compound & symmetry & system & theory & remark & result \\
\hline
cubic Ru & Fm-3m, cubic & Li substituting for Ru at the (111) coherent twin boundary & r2SCAN & - & lithium Bader net charge at the nearest site to the fault plane 0.83 e; shortest interatomic distance from Li at the site adjacent to the fault plane (closest site) 2.667 angstrom; lithium Bader net charge away from the fault (bulk-like site) 0.84 e; distance between Li and its closest neighboring atom, far from the fault 2.712 angstrom; relaxation volume at a bulk-like site far from the fault plane -0.4 Å³ \\
Li interstitial in hydrogenated amorphous silicon carbonitride (a-SiCN:H, 39 at.% H) & - & charge 0, mean over cells' lowest sites & r2SCAN & the glass is a bond-switching model; charge or spin leaves the guest in some cells & QTAIM charge of Li 0.89 e; total spin magnetic moment 1 μ_B \\
one Li atom on free-standing monolayer 1T-PtSe2 with one Pt vacancy & - & where it lands from above & r2SCAN+rVV10 & - & QTAIM charge of Li 0.91 e; m$_{Hirshfeld}$(Li) 0.01 μ_B; total spin magnetic moment 1 μ_B; shortest lithium–selenium distance 2.50 angstrom \\
added Li atom in a-Ta$_{36}$Si$_{14}$N$_{50}$ & - & relaxed from the largest voids, mean over sites & r2SCAN & a learned potential made the glass & Li Bader charge in the transition state for the lowest-barrier migration hop 0.85 e; V$_{Bader}$(Li) at the lowest-barrier saddle point 2.8 Å³; atomic magnetic moment of Li at the saddle of the minimum-barrier hop 0.0 μ_B; nearest-neighbor distance of Li at the saddle point of the lowest-barrier hop 1.83 angstrom \\